Calculated properties

| crystal | space group | case | theory | remark | substitution energy E_sub [eV] |
|---|---|---|---|---|---|
| Nb2Mo2S7Se | P3m1 | Br replacing S (Br_S) (site 1 of 7), 1 out of 21 | rev-vdW-DF2 | - | -0.3 |
| GeSb2Te4 | R3m | Cd replacing Sb (Cd_Sb) (site 1 of 2), 1 out of 8 | SevenNet-0 (machine-learned potential) | doubtful: it includes the strain energy of another functional's geometry | -0.4 |
| cubic spinel MgV2O4 | - | Ru replacing Mg (Ru_Mg), 1 out of 4 | MS-PBEl | not the ground state; doubtful: it includes the strain energy of another functional's geometry | 7.1 |
| MgCu2V2O8 (magnesium copper vanadium oxide) | C2/m | Hf replacing vanadium (Hf_V), 1 out of 4 | DFT-PBEsol | not the ground state; doubtful | -1.4 |
| BeTe | F-43m | P substituting for Te, 1 in 27 | DFT (r2SCAN) | - | 1.1 |
| MgV2P2O10 | C2/m | Al replacing vanadium (Al_V), 1 out of 6 | DFT (r2SCAN) | - | 0.8 |
| CaCo4P2 (calcium cobalt phosphide) | P4_2/mnm | Y replacing Ca (Y_Ca), 1 out of 4 | DFT-PBEsol | - | -1.1 |
| KSe (potassium selenide) | P-62m | Ca replacing K (Ca_K) (site 1 of 2), 1 out of 18 | DFT (r2SCAN) | doubtful | -1.3 |
| Ta2N | P-31m | S substituting for N (site 2 of 2), 1 in 9 | MACE-MPA-0 (machine-learned potential) | - | 2.2 |
| Mn13Si3 (manganese silicide) | Pm-3m | Mg replacing Mn (Mg_Mn) (site 2 of 4), 1 out of 26 | DFT (r2SCAN) | doubtful: the cells may be in different spin or electronic states, so their differences needn't come from the stated change | 0.7 |
| HfZr4TiN6 | P4mm | Se substituting for N (site 6 of 6), 1 in 24 | hybrid DFT (HSE06) | - | 4.7 |
| Mg-Zr-Rh-Al compound MgZrRhAl | F-43m | Cd replacing Al (Cd_Al), 1 out of 8 | DFT-PBEsol | - | 1.1 |
| GeSi5 | Amm2 | Sn replacing Ge (Sn_Ge), 1 out of 12 | r2SCAN+rVV10+SOC | doubtful: it includes the strain energy of another functional's geometry | 0.5 |
| InAl3AsSb3 | P1 | Se replacing As (Se_As), 1 out of 4 | DFT-PBEsol | doubtful | 0.2 |
| Zn2SiO4 | I-42d | Mo substituting for Zn, 1 in 16 | hybrid DFT (HSE06) | - | 3.4 |
| La-Zn-In compound LaZnIn | P6_3mc | Ge replacing In (Ge_In), 1 out of 8 | DFT-PBEsol | - | -0.4 |
| Bi2Se3O10 | C2/c | As replacing Se (As_Se) (3-fold site), 1 out of 6 | DFT-PBEsol | - | 0.0 |
| B20 NiSi | - | Pd replacing Si (Pd_Si), 1 out of 16 | DFT (r2SCAN) | - | -1.7 |
| ordered Sc3In0.5Ga0.5 | P4/mmm | Ta replacing Sc (Ta_Sc) (next to 4 In and 8 Sc), 1 out of 24 | PET-MAD-S 1.6 (machine-learned potential) | - | 1.0 |
| Ti-Al compound Ti6Al7 | R-3m | Zn replacing Al (Zn_Al) (6-fold site), 1 out of 28 | hybrid DFT (HSE06) | doubtful: it includes the strain energy of another functional's geometry | 0.2 |
| L12 CrPt3 | - | Ca replacing Cr (Ca_Cr), 1 out of 8 | OFR2 | doubtful: it includes the strain energy of another functional's geometry | -0.7 |
| Au-Ag-Al compound Au5Ag5Al2 | C2/m | Ni replacing Al (Ni_Al), 1 out of 6 | MACE-MPA-0 (machine-learned potential) | - | 1.1 |
| D019 MoCo3 | P6_3/mmc | Ta replacing Co (Ta_Co), 1 out of 18 | rMS-RPBEl | doubtful: it includes the strain energy of another functional's geometry | 1.0 |
| WZnAl2 | I-4m2 | Ta substituting for W, 1 in 9 | PET-OMAD-S (machine-learned potential) | - | -0.4 |
| UAsTe | P4/nmm | P substituting for Te, 1 in 8 | DFT-PBEsol | - | 0.1 |
| LaCuHf2N4 (lanthanum copper hafnium nitride) | Cmcm | S replacing N (S_N) (next to 4 Hf), 1 out of 16 | DFT (r2SCAN) | doubtful: two programs disagree under PBEsol | 0.3 |
| ordered CdS0.75Te0.25 | R3m | As replacing S (As_S) (site 2 of 3), 1 out of 12 | hybrid DFT (HSE06) | doubtful: it includes the strain energy of another functional's geometry | 2.1 |
| Ti-Mn-Al compound TiMnAl2 | P4/mmm | Cu replacing Mn (Cu_Mn), 1 out of 8 | DFT (r2SCAN) | doubtful | 0.2 |
| InGa2Al5P8 (indium gallium aluminum phosphide) | Pm | Zn replacing Al (Zn_Al) (site 3 of 5), 1 out of 10 | DFT (r2SCAN) | - | 1.6 |
| ScGaAl4N6 (scandium gallium aluminum nitride) | P3m1 | P replacing N (P_N) (site 2 of 6), 1 out of 24 | MACE-MPA-0 (machine-learned potential) | - | 3.6 |
| MgHgZnSe3 (magnesium mercury zinc selenide) | P3m1 | In replacing Hg (In_Hg), 1 out of 4 | r2SCAN+D3(BJ)-ATM | - | -0.1 |
| CrB-type ZrAl | - | Hf replacing Zr (Hf_Zr), 1 out of 12 | DFT-PBEsol | - | 0.1 |